Calculated properties

Calculations on the reaction Mo(NtBu)2(NMe2)* + H2 → MoH(NtBu)(NHtBu)(NMe2)* on a-HfO₂ (6.7 OH/nm²) after the reaction O-H* + Mo(NtBu)2(NMe2)2 → O-Mo(NtBu)2(NMe2)* + HNMe2 (cell footprint 2.39 nm², gas pressure set to 10 Pa) with transition-state theory on optB88-vdW//r²SCAN+rVV10 (remark: not checked against measurements; one patch of a glass that a learned potential made; other bonds change too; the product can fall back, so it assumes a further step that takes 1 s; the reference surface relaxed to a lower form; with estimated vibrations) yield a log10 of the net rate per site in s⁻¹ at 150 °C, ignoring competing reactions of -13.8, a log10 of the net rate per site in s⁻¹ at 250 °C, ignoring competing reactions of -13.0, a log10 of the net rate per site in s⁻¹ at 350 °C, ignoring competing reactions of -12.8 and a log10 of the net rate per site in s⁻¹ at 450 °C, ignoring competing reactions of -12.6. With transition-state theory on r²SCAN+rVV10, we obtain for the reaction [C2H3O2]* + CoCp2 → C5H5* + [C2H3O2]Co(C5H5)* (CoCp2 = bis(cyclopentadienyl)cobalt) at a full inhibitor layer of acetic acid (bound by AcOH → C2H3O2* + ½ H2; 7.6 per nm²) on clean Ru(0001) surface (cell footprint 1.57 nm², gas pressure set to 10 Pa) (remark: not checked against measurements; from a constrained structure, not a true saddle; the final products' energy is unknown; with estimated vibrations) a log10 of the net rate per site in s⁻¹ at 150 °C, ignoring competing reactions of -53.1, a log10 of the net rate per site in s⁻¹ at 250 °C, ignoring competing reactions of -43.1 and a log10 of the net rate per site in s⁻¹ at 350 °C, ignoring competing reactions of -36.3. Calculations on HfCl4 adsorbed on a full inhibitor layer of benzenethiol (bound by PhSH → C6H5S* + ½ H2; 2.0 per nm²) on clean W(110) surface (cell footprint 1.48 nm², gas pressure set to 10 Pa) with transition-state theory on r²SCAN+rVV10 (remark: not checked against measurements; with estimated vibrations) yield a lg θ_eq for molecular adsorption at 250 °C, with no reactions considered of -6.8. Calculations on tetrakis(dimethylamido)hafnium adsorbed on a full inhibitor layer of (3-aminopropyl)triethoxysilane (bound by APTES → SiC9H22NO3* + H*; 1.7 per nm²), less one molecule per cell, on amorphous Si₃N₄ surface with 4.3 NH₂ nm⁻² and 4.3 NH nm⁻² (lateral cell area: 1.16 nm²) with optB88-vdW//r²SCAN+rVV10 (remark: not checked against measurements; one patch of a glass that a learned potential made; the slab has a lower form) yield an energy change on adsorption of the intact molecule (negative if bound) of -1.21 eV. Calculations on the reaction InMe3 → InMe2* + Me* (InMe3 = trimethylindium) at a full inhibitor layer of aniline (bound by aniline → C6H6N* + ½ H2; 4.5 per nm²) on bare TiN(100) (1.78 nm² cell) with optB88-vdW//r²SCAN+rVV10 (remark: not checked against measurements) yield a reaction energy to the adsorbed products, relative to the separated reactants of 1.80 eV. Calculations on the reaction [C6H6N]* + WOCl4 → Cl* + [C6H6N]WOCl3 at a full inhibitor layer of aniline (bound by aniline + OH* → C6H6N* + H2O; 4.5 per nm²), less one molecule per cell, on a-Al₂O₃ slab with 7.2 surface OH per nm² (lateral cell area: 1.11 nm²) with HSE06-D3(BJ)//r²SCAN+rVV10 (remark: not checked against measurements; one patch of a glass that a learned potential made; the slab has a lower form) yield a reaction energy from the separated reactants to the separated products of -0.34 eV. Calculations on the reaction [C4H9O3P]H* + HfI4 → [C4H9O3P]HfI3* + HI at a full inhibitor layer of butylphosphonic acid (bound by BuPO3H2 → PC4H10O3* + ½ H2; 5.4 per nm²) on bare Cu(111) (1.48 nm² cell, gas at 10 Pa) with transition-state theory on optB88-vdW//r²SCAN+rVV10 (remark: not checked against measurements; from a constrained structure, not a true saddle; with estimated vibrations) yield a common logarithm of the forward reaction rate coefficient (per second, from the adsorbed state) at 250 °C of -23.3. With transition-state theory on HSE06-D3(BJ)//r²SCAN+rVV10, we obtain for MoO2Cl2 adsorbed on a full inhibitor layer of butanethiol (bound by BuSH + NH2* → C4H9S* + NH3; 3.4 per nm²) on Si(100)-2×1 fully covered by H–Si–Si–NH₂ dimers with the same orientation along the row (lateral cell area: 1.18 nm²) (remark: not checked against measurements; with estimated vibrations) a 250 °C rate constant for desorption as the intact molecule, as log10(k/s⁻¹) of 12.9.